Computed values

r²SCAN+U gives orthorhombic CrCl2 (chromous chloride) (space group Pnnm, #58) a vibrational free energy F_vib at T = 50 K of 32 meV/atom, a vibrational free energy F_vib at T = 100 K of 27 meV/atom, a vibrational free energy F_vib at T = 200 K of 7 meV/atom, a vibrational free energy F_vib at T = 298 K of -24 meV/atom, a vibrational free energy F_vib at T = 600 K of -162 meV/atom and a vibrational free energy F_vib at T = 1000 K of -404 meV/atom.

DFT (r2SCAN) gives rhombohedral Ca3LaRhO6 (calcium lanthanum rhodium oxide) (space group R-3c, #167) a vibrational free energy F_vib at T = 50 K of 54 meV/atom, a vibrational free energy F_vib at T = 100 K of 52 meV/atom, a vibrational free energy F_vib at T = 200 K of 41 meV/atom, a vibrational free energy F_vib at T = 298 K of 22 meV/atom, a vibrational free energy F_vib at T = 600 K of -75 meV/atom and a vibrational free energy F_vib at T = 1000 K of -262 meV/atom.

DFT (r2SCAN) predicts that L12 NbRu3 (space group Pm-3m) has a vibrational free energy F_vib at T = 50 K of 28 meV/atom, a vibrational free energy F_vib at T = 100 K of 25 meV/atom, a vibrational free energy F_vib at T = 200 K of 6 meV/atom, a vibrational free energy F_vib at T = 298 K of -24 meV/atom, a vibrational free energy F_vib at T = 600 K of -159 meV/atom and a vibrational free energy F_vib at T = 1000 K of -398 meV/atom.

r²SCAN+rVV10 gives tetragonal Zn2TeSe (space group P-4m2, #115) a vibrational free energy F_vib at T = 50 K of 25 meV/atom, a vibrational free energy F_vib at T = 100 K of 20 meV/atom, a vibrational free energy F_vib at T = 200 K of -4 meV/atom, a vibrational free energy F_vib at T = 298 K of -38 meV/atom, a vibrational free energy F_vib at T = 600 K of -188 meV/atom and a vibrational free energy F_vib at T = 1000 K of -446 meV/atom.

DFT (r2SCAN) gives rhombohedral ZnF3 (zinc fluoride) (space group R-3c, #167) a vibrational free energy F_vib at T = 50 K of 46 meV/atom, a vibrational free energy F_vib at T = 100 K of 44 meV/atom, a vibrational free energy F_vib at T = 200 K of 31 meV/atom, a vibrational free energy F_vib at T = 298 K of 9 meV/atom, a vibrational free energy F_vib at T = 600 K of -99 meV/atom and a vibrational free energy F_vib at T = 1000 K of -300 meV/atom.

DFT (r2SCAN) gives trigonal Y2O2Se (yttrium oxyselenide) (space group P-3m1, #164) a vibrational free energy F_vib at T = 50 K of 49 meV/atom, a vibrational free energy F_vib at T = 100 K of 47 meV/atom, a vibrational free energy F_vib at T = 200 K of 35 meV/atom, a vibrational free energy F_vib at T = 298 K of 14 meV/atom, a vibrational free energy F_vib at T = 600 K of -90 meV/atom and a vibrational free energy F_vib at T = 1000 K of -285 meV/atom.

r²SCAN+rVV10 predicts that triclinic NaGdCl4 (sodium gadolinium chloride) (space group P-1, #2) has a vibrational free energy F_vib at T = 50 K of 27 meV/atom, a vibrational free energy F_vib at T = 100 K of 22 meV/atom, a vibrational free energy F_vib at T = 200 K of 0.0 meV/atom, a vibrational free energy F_vib at T = 298 K of -33 meV/atom, a vibrational free energy F_vib at T = 600 K of -178 meV/atom and a vibrational free energy F_vib at T = 1000 K of -429 meV/atom.

DFT (r2SCAN) predicts that Be2C (space group Fm-3m) has a vibrational free energy F_vib at T = 50 K of 116 meV/atom, a vibrational free energy F_vib at T = 100 K of 116 meV/atom, a vibrational free energy F_vib at T = 200 K of 115 meV/atom, a vibrational free energy F_vib at T = 298 K of 111 meV/atom, a vibrational free energy F_vib at T = 600 K of 72 meV/atom and a vibrational free energy F_vib at T = 1000 K of -29 meV/atom.